clean ZrN(100) surface, surface Zr atom (bonded to 6 N; 2.3 Å below the surface's top heavy atom; one of 13 alike) / PBEsol ΔSCF on r²SCAN+rVV10 geometries (remark: its lab check passed, but had no case like this) / Zr 3d5/2 BE shift from the substrate signal -0.14 eV
Pb3Zr5 (P63/mcm), r²SCAN geometry / LAK / mean Fermi velocity vF 3.46 ×10⁵ m/s
paired Al_Hf and V_O at the 180° DW on (010) in o-HfO2 (Pca2_1), wall without tetragonal-mode reversal or polar-layer shift, moving with O kept inside its metal tetrahedron, one q = +1 complex per 53 Å² of wall, located at (0, 0, 0) and (0.25, -0.25, 0.25) in the non-polar parent cell, 3-fold O site / r²SCAN+rVV10 (remark: not checked against measurements; the defect partly reverses its neighbours; the wall slides freely from some places; only estimated from the clean wall's barrier; uncorrected for its images' field, which can attract the wall) / overall migration barrier of the domain wall past the defect in the easier direction 0.664 eV / Ea for domain-wall motion past the defect (overall, hard direction) 1.359 eV
pristine Ru(0001), reaction Ru(EtCp)(dmpd) → C14H19Ru* + H* (by C-H scission; Ru(EtCp)(dmpd) = (2,4-dimethylpentadienyl)(ethylcyclopentadienyl)ruthenium) at a full inhibitor layer of butanethiol (bound by BuSH → C4H9S* + ½ H2; 5.7 per nm²), less one molecule per cell,, A = 1.57 nm² per cell / optB88-vdW//r²SCAN+rVV10 (remark: not checked against measurements; a higher saddle may lie on the way) / transition-state energy relative to the separated reactants 1.93 eV / activation barrier from the adsorbed state 2.75 eV / change in transition-state energy due to the inhibitor (inhibited − uninhibited, most favorable site on each) 2.98 eV
isolated slab with 8 metal-atom layers built from bulk P42/nmc Hf0.5Zr0.5O2 in the (101) orientation, 4 H2O adsorbed on each side of the slab per 45 Å² cell, Hf and Zr on alternating planes, indexed to a 3.6 × 3.6 × 5.2 Å bulk cell / r²SCAN+rVV10 (remark: not checked against measurements) / average bond distance in metal layer 1 counting inward from the surface (mean of top and bottom) 2.124 angstrom / average bond distance in metal layer 2 counting inward from the surface (mean of top and bottom) 2.147 angstrom / average bond distance in metal layer 3 counting inward from the surface (mean of top and bottom) 2.147 angstrom / average bond distance in metal layer 4 counting inward from the surface (mean of top and bottom) 2.149 angstrom
amorphous InGaZnO4 of low density (5.24 g/cm³), In atom (bonded to 4 O; to 5 O without the defect; 3.88 Å from the defect) at an O vacancy (charge +2; the missing O was bonded to 1 In and 2 Ga; nearest metals Ga at 1.9 Å, Ga at 2.0 Å, In at 2.6 Å, In at 3.0 Å and Zn at 3.5 Å) / LAK on r²SCAN geometries (remark: such values missed their lab check, which had only other elements; a learned potential made the glass) / QCC C_Q for In-115 -368 MHz
adsorbed AlI2 on Cu(111) / rev-vdW-DF2 (remark: this method missed its lab check) / formation energy referenced to solid Al and gas-phase HI and H2 -3.33 eV
amorphous In-Zn oxide (In:Zn = 1:3), Zn atom (neighbours O at 1.92, 1.93 and 2.03 Å; nearest metal Zn at 2.59 Å; 1.8 Å from the defect) with the most spin in its sphere at an O vacancy (charge +1; the missing O was bonded to 2 In and 2 Zn; nearest metals Zn at 1.8 Å, Zn at 2.3 Å, In at 2.4 Å, In at 2.6 Å and Zn at 2.8 Å) / HSE06 on r²SCAN geometries (remark: not checked against measurements; a learned potential made the glass; it may ionize in a larger cell; the isotropic part lacks core polarization; this form is never the stable one in HSE06) / contact hyperfine coupling to the Zn-67 nucleus 353 MHz / ⁶⁷Zn hyperfine tensor eigenvalue closest to zero 343 MHz / zinc-67 principal hyperfine parameter A of intermediate magnitude 344 MHz / ⁶⁷Zn hyperfine principal value (largest in magnitude) 373 MHz